## HgCd₄S₅ (space group I4̄m2), temperature: 300
Boltzmann equation in r2SCAN results
average κL at room temperature (BTE, r2SCAN): 2.35 W/m-K
minimum over directions of the r2SCAN lattice thermal conductivity (LTC) at room temperature: 1.34 W/m-K
maximum-to-minimum directional phonon thermal conductivity ratio at room temperature from the r²SCAN functional: 2.13
mean fractional phonon linewidth ⟨Γ/ω⟩ at room temperature from r²SCAN: 2.2 %
proportion of κL due to wave-like phonon tunnelling at room temperature (Boltzmann equation, r2SCAN): 4.94 %

## Ag₂AlBSe₄ (space group I4̄)
DFT-r2SCAN results
formation energy: -0.4 eV atom⁻¹

## CuBeGaSe₃ (space group Cm)
strained cells' stresses (r2SCAN+rVV10) results
longitudinal elastic stiffness given to AMSET: 126 GPa

## Cd₂Sn₂AsP₃ (space group C2)
r2SCAN's bands fitted to HSE06's (with spin-orbit coupling) results
band-gap energy of the bands employed, from HSE06 with spin-orbit coupling (SOC): 0.99 eV